r2SCAN+rVV10 gives the etch step (*Si)(*SiF)2SiF + HCl(g) → (*Si)(*SiF)SiClF + *SiHF (HCl breaking the Si-Si chain bond) on (110) surface of silicon with every outermost atom terminated by a single fluorine atom (simulation box with 1.25 nm² in-plane area) a change in the cell's outward dipole (at the transition state, from the surface before the step) of -0.11 e Å, a Hirshfeld charge of the reacting Cl atom (at the transition state) of -0.09 e, a Hirshfeld charge of the reacting H atom (at the transition state) of -0.02 e and a change in the cell's outward dipole (with the products adsorbed, from the surface before the step) of 0.02 e Å. r2SCAN+rVV10 predicts that the etch step (*Ge)(*GeH)2Ge(OH) + H2O(g) + NH3(g) → (*Ge)(*GeH)Ge(OH)2 + *GeH2 + NH3(g) (H2O breaking the Ge-Ge chain bond, with NH3 as the proton's relay) on Ge(110), with one H on each top Ge atom (1.36 nm² cell) has a change in the cell's outward dipole (at the transition state, from the surface before the step) of 0.63 e Å, a Hirshfeld charge of the reacting O atom (at the transition state) of -0.30 e, a Hirshfeld charge of the reacting N atom (at the transition state) of -0.14 e and a change in the cell's outward dipole (after the step, with any gaseous product gone, from the surface before the step) of 0.00 e Å. r2SCAN+rVV10 predicts that the reaction O-Zr(NEtMe)3* + H2S → O-Zr(NEtMe)2(SH)* + HNEtMe (co-reactant's ligand exchange; following O-H* + Zr(NEtMe)4 → O-Zr(NEtMe)3* + HNEtMe; the grafted Zr is bonded to one O and one OH of the surface) on α-cristobalite SiO2(101) at a hydroxyl coverage of 4.9 nm⁻² (one OH per silanol Si) (simulation box cross-sectional area: 1.63 nm2) has a change in the cell's outward dipole (after the step, with any gaseous product gone, from the surface before the step) of -0.24 e Å. r2SCAN+rVV10 gives the etch step (*Ge)(*Si)Ge(OH)2 + H2O(g) → (*Ge)Ge(OH)3 + *SiH (H2O breaking the Ge-Si back bond; once the site has reacted with 1 H2O) on (2×1) Si0.5Ge0.5(100) with one hydrogen atom chemisorbed on each atom of the surface dimers (at the Ge (initially O 1.79/1.80 Å, Si 2.40 Å, Ge 2.44 Å) where the 2.40 Å bond breaks, 1.22 nm² cell area) (remark: one random arrangement of the alloy) a change in the cell's outward dipole (at the transition state, from the surface before the step) of 0.10 e Å, a Hirshfeld charge of the reacting Si atom (at the transition state) of -0.12 e, a Hirshfeld charge of the reacting Ge atom (at the transition state) of 0.42 e, a Hirshfeld charge of the reacting O atom (at the transition state) of -0.16 e, a Hirshfeld charge of the reacting H atom (at the transition state) of 0.10 e and a change in the cell's outward dipole (with the products adsorbed, from the surface before the step) of -0.08 e Å.